With r2SCAN+rVV10, we obtain for a top Zn atom (originally bonded to 3 O) carrying 2 Cl and 1 py (the surface has 2 H on its O atoms; py = pyridine) on clean w-ZnO(10-10) (1.34 nm² cell) (remark: a state may be metastable) an atoms-in-molecules (AIM) Bader charge of Zn of 1.23 e, a total Bader charge of the ligands of -1.15 e, an outward relaxation of the Zn atom of 2.13 angstrom, a bond length from the Zn atom to its nearest bonded surface atom of 1.93 angstrom and a number of remaining Zn–surface bonds of 1.